Simulation summary

compound  system  method  remark  Ti 2p3/2 relative binding energy (substrate line set to zero) [eV]
bare TiN(100)  surface Ti atom (bonded to 5 N, and to S of the adsorbate; 0.1 Å below the adsorbate-free surface's top heavy atom) beside intact adsorbed thiophene, coverage 0.86 per nm²  RPBE ΔSCF on r2SCAN+rVV10 geometries  its lab check passed, but had no case like this  0.08
bare (001) surface of C54-TiSi2  surface Ti atom (bonded to 6 Si, and to O of the adsorbate; level with the adsorbate-free surface's top heavy atom) beside reacted N2O (split into N2 (on Ti) and O (on Si and Ti)), surface concentration Γ = 0.64 nm⁻²  RPBE ΔSCF on r2SCAN+rVV10 geometries  its lab check passed, but had no case like this; the thin slab distorts; the surface is metastable, as it has a lower form; other products may be lower  0.73